Simulation summary

## amorphous indium gallium oxide (3:1 In:Ga) with one O replaced by Cl, O site, d(O–Ga) = 1.89, 1.98 Å and d(O–In) = 2.15, 2.45 Å in the pristine structure
HISS results
remark: a learned potential made the glass; not checked against measurements; one site in one model; includes a lasting rearrangement of the glass
ΔE_rxn of O vacancy filling (½Cl2 reference, charge 0 → +1, E_F = E_C, negative when favored): -2.13 eV
ΔE_rxn of O vacancy filling (½Cl2 reference, charge +2 → +1, E_F = E_C, negative when favored): -1.13 eV

## amorphous gallium zinc oxide (1:1 Ga:Zn) with one O replaced by Cl, average over sites
HSE06 (relaxed in HSE06) results
remark: a learned potential made the glass; not checked against measurements
ΔE_rxn of O vacancy filling (½Cl2 reference, charge 0 → +1, E_F = E_C, negative when favored): -1.42 eV
ΔE_rxn of O vacancy filling (½Cl2 reference, charge +2 → +1, E_F = E_C, negative when favored): -2.75 eV

## Cl on O's site in amorphous In-Ga-Zn oxide (In:Ga:Zn = 1:3:2), at an O site originally bonded to Ga at 1.82 Å, Zn at 1.99 Å, Zn at 2.00 Å, Zn at 2.02 Å
DD-PBE0 results
remark: a learned potential made the glass; not checked against measurements; one site in one model
ΔE_rxn of O vacancy filling (½Cl2 reference, charge 0 → +1, E_F = E_C, negative when favored): -0.84 eV

## Cl_O in low-density a-InGaZnO4 (4.75 g/cm³), at an O site with original bond lengths of 1.95, 2.00 and 2.05 Å (Zn–O) and 2.06 Å (In–O)
DD-PBE0 results
remark: a learned potential made the glass; not checked against measurements; one site in one model; includes a lasting rearrangement of the glass
ΔE_rxn of O vacancy filling (½Cl2 reference, charge 0 → +1, E_F = E_C, negative when favored): -1.66 eV